Compound; Symmetry; Case; Functional; Remark; Result
hydroxylated m-HfO2(001) with 7.6 bridging OH per nm²; -; "reaction O-AlMe2* + H2O → O-AlMe(OH)* + CH4 (co-reactant's ligand exchange; following O-H* + AlMe3 → O-AlMe2* + CH4; the grafted Al is bonded to two O and one OH of the surface), in-plane supercell area of 1.06 nm²"; transition-state theory on HSE06-D3(BJ)//r2SCAN+rVV10; "r2SCAN+rVV10 missed its lab check on barriers; the barrier may be largely the molecule's release from another site"; log10 of the rate constant of crossing the barrier in s⁻¹ (from the adsorbed state, 400 °C) 5.1
amorphous gallium zinc oxide with an atomic Ga:Zn ratio of 1:2; -; "O atom (neighbours Ga at 1.84 Å (which has 3 O), Ga at 1.94 Å (5 O), Zn at 2.12 Å (4 O); 2.99 Å from the defect) at an O vacancy (charge +1; the missing O was bonded to 3 Ga and 1 Zn; nearest metals Ga at 1.7 Å, Ga at 1.9 Å, Ga at 2.3 Å, Zn at 2.4 Å and Ga at 3.1 Å)"; LAK on r2SCAN geometries; "a learned potential made the glass; this form is never the stable one in HSE06"; "net s spin on the atom (in its PAW sphere) 0.003 electrons; net p spin on the atom (in its PAW sphere) 0.053 electrons"
Nb2N; P-31m; substitutional calcium impurity at the niobium site (CaNb), Δμ_i ≤ 0 and vacancy E_f ≥ 0 as the only bounds on the rich limits, no limits from other compounds; RPBE on r2SCAN geometries; not checked against measurements; "solution energy (Nb-rich, Ca from bulk Ca) 1.68 eV; solution energy (N-rich, Ca from bulk Ca) 0.46 eV"
the aqueous equilibrium [MoO(OH)3(H2O)] + C6H8O7 ⇌ [MoO(C6H5O7)(H2O)2] + 2 H2O; -; ligand, in any protonation state: citrate; r2SCAN-D4/SMD//B3LYP-D4 with 12 explicit outer waters; not checked against measurements, and ωB97M-V/SMD's mean absolute error on binding constants is 2.5 log units; log10 of the equilibrium constant at 25 °C 7.0